{"formula": "HfPt₃S₈ (hafnium platinum sulfide)", "sg": "C2/m, No. 12", "xc": "HSE06+D3", "mean spacing of the layers [Å]": 5.752}
{"formula": "Ta-W-Mo compound Ta₃WMo₈", "sg": "P1, No. 1", "case": "vanadium at the Mo position (site 1 of 8), 1 out of 16", "xc": "rev-vdW-DF2", "density of states within about 0.4 eV of the Fermi level [states/eV per atom]": 0.524}
{"formula": "Pd₂InSb (palladium indium antimonide)", "sg": "P2₁/c, No. 14", "case": "(001) slab, slab thickness = 6.1 Å", "xc": "r²SCAN", "work function [eV]": 4.30}
{"formula": "Nb-Co compound Nb₂Co₇", "sg": "C2/m, No. 12", "xc": "PBEsol", "formation energy [eV per atom]": -0.14}
{"formula": "Ti3AuN2", "sg": "P63/mmc", "case": "neutral Ti-on-Au antisite, 48-atom cell, from the pure elements", "xc": "PET-OMat-S (machine-learned potential)", "formation energy [eV]": 0.36}
{"formula": "Sr-Ca-Zn compound SrCa₅Zn₆", "sg": "Cmmm, No. 65", "case": "(010) slab, slab thickness = 7.8 Å", "xc": "r2SCAN+SOC", "computed band gap [eV]": 0.00}
{"formula": "In₂Al₂N₃P", "sg": "Pm, No. 6", "xc": "HISS", "density of states within about 0.4 eV of the Fermi level [states/eV per atom]": 0.009}
{"formula": "BiSbOS₂", "sg": "Cm, No. 8", "xc": "r²SCAN", "electron effective mass [electron masses]": 0.54}
{"formula": "ordered Mg₀.₅Cd₀.₅O", "sg": "Pmmn, No. 59", "case": "Cd_Mg (q = 0), pure-element reservoirs, 32-atom supercell", "xc": "optB86b-vdW", "remark": "doubtful: it includes the strain energy of another functional's geometry", "formation energy [eV]": 3.85}
{"formula": "Co-Pd-Ni compound Co₃PdNi₂", "sg": "P4/mmm, No. 123", "xc": "PET-OMat-S (machine-learned potential)", "volume [Å³ per atom]": 11.7}
{"formula": "ordered Ba₀.₅Sr₁.₅Cu", "sg": "C2/m, No. 12", "case": "(110) slab, slab thickness = 8.3 Å", "xc": "HSE06", "work function [eV]": 2.53}
{"formula": "BiSb₁₁Te₁₂", "sg": "C2/m, No. 12", "case": "long dopant–dopant distance", "xc": "PET-MAD-S 1.6+D3(BJ) (machine-learned potential)", "interaction energy of the pair (negative for attraction) [eV]": 0.004}